Calculated properties

crystal & symmetry & theory & magnetic anisotropy constant [MJ/m³] & magnetic anisotropy energy [meV per magnetic atom] \\
\hline
Ti$_2$Mn$_2$LaSr$_3$O$_{12}$ & R$\bar{3}$m & r2SCAN + spin-orbit coupling & 0.65 & 0.47 \\